Simulation summary

r²SCAN gives cubic Fe3Al (triiron aluminide) [Fm-3m] (biaxial ε∥ = +2.4%, (111) plane) a lattice constant a of 5.852 Å, a density of 6.454 g/cm³, a mean distance to the nearest neighbour of 2.464 Å, a shortest distance from Fe to its first shell of neighbours of 2.460 Å, a longest distance from Fe to its first shell of neighbours of 2.558 Å and a strain normal to the (111) plane of -1.556 %. In experiments on unstrained Fe3Al (DO3, Fm-3m), a = 5.78 Å (quoted for 25-35 at.% Al) and the density is 6720 kg/m³ (nominal Fe3Al, alloy listed with about 2.5 wt% Cr and 1 wt% Nb).

AM05 predicts that cubic OsSi2 (osmium disilicide) [Fm-3m] has a formation energy of -0.17 eV per atom. Experimentally, OsSi2 (Cmce) has a formation enthalpy of -114.7 kJ/mol, or -0.3963 eV/atom.